Computed values

We ran DFT (PBEsol) on the (110) surface of Ti2Cr2C3 [#12] (film 11.3 angstroms in thickness) and found that its average nearest-neighbour interatomic distance is 1.957 Å, its vertical distance between the film's topmost and bottommost nuclei is 10.32 Å and its shortest nearest-neighbor distance is 1.890 Å.
We ran DFT (r2SCAN) on the (10-10) surface of Zr6GeBi2 [#189] (film 6.6 angstroms in thickness) and found that its average nearest-neighbour interatomic distance is 2.821 Å, its vertical distance between the film's topmost and bottommost nuclei is 4.689 Å and its shortest nearest-neighbor distance is 2.731 Å.
We ran DFT (r2SCAN) on the (001) surface of MoCoGe [#62] (film 10.4 angstroms in thickness) and found that its average nearest-neighbour interatomic distance is 2.387 Å, its vertical distance between the film's topmost and bottommost nuclei is 9.419 Å and its shortest nearest-neighbor distance is 2.277 Å.
We ran DFT (r2SCAN) on the (010) surface of Ca2RuSi2 [#12] (film 4.3 angstroms in thickness) and found that its average nearest-neighbour interatomic distance is 2.533 Å, its vertical distance between the film's topmost and bottommost nuclei is 3.151 Å and its shortest nearest-neighbor distance is 2.247 Å.
We ran DFT (r2SCAN) on the (100) surface of InGaPSb [Pmm2] (18.9 Å film) and found that its average nearest-neighbour interatomic distance is 2.528 Å, its vertical distance between the film's topmost and bottommost nuclei is 17.81 Å and its shortest nearest-neighbor distance is 2.346 Å.
We ran DFT (r2SCAN) on the (11-20) surface of Nb2CN [#194] (film 7.8 angstroms in thickness) and found that its average nearest-neighbour interatomic distance is 2.129 Å, its vertical distance between the film's topmost and bottommost nuclei is 6.274 Å and its shortest nearest-neighbor distance is 2.077 Å.
We ran DFT (r2SCAN) on the (110) surface of ZrTiPdIn [#99] (film 10.6 angstroms in thickness) and found that its average nearest-neighbour interatomic distance is 2.759 Å, its vertical distance between the film's topmost and bottommost nuclei is 9.031 Å and its shortest nearest-neighbor distance is 2.576 Å.
When the (11-20) surface of CsAcS2 [#166] (film 8.9 angstroms in thickness) is calculated with hybrid DFT (HSE06), the average nearest-neighbour interatomic distance is 3.019 Å, the vertical distance between the film's topmost and bottommost nuclei is 6.994 Å and the shortest nearest-neighbor distance is 2.813 Å.
We ran DFT (PBEsol) on the (10-10) surface of CePdCd [#189] (film 13.1 angstroms in thickness) and found that its average nearest-neighbour interatomic distance is 2.833 Å, its vertical distance between the film's topmost and bottommost nuclei is 11.47 Å and its shortest nearest-neighbor distance is 2.754 Å.
We ran DFT (r2SCAN) on the (010) surface of Cs2NaVO4 [P21/m] (15.3 Å film) and found that its average nearest-neighbour interatomic distance is 2.110 Å, its vertical distance between the film's topmost and bottommost nuclei is 14.48 Å and its shortest nearest-neighbor distance is 1.689 Å.
When the (10-11) surface of AlB2-type HfB2 [P6/mmm] (19.2 Å film) is calculated with DFT (r2SCAN), the average nearest-neighbour interatomic distance is 2.023 Å, the vertical distance between the film's topmost and bottommost nuclei is 17.63 Å and the shortest nearest-neighbor distance is 1.766 Å.
We ran DFT (PBEsol) on the (010) surface of ZrTiO4 [P2/c] (15.4 Å film) and found that its average nearest-neighbour interatomic distance is 1.912 Å, its vertical distance between the film's topmost and bottommost nuclei is 14.71 Å and its shortest nearest-neighbor distance is 1.818 Å.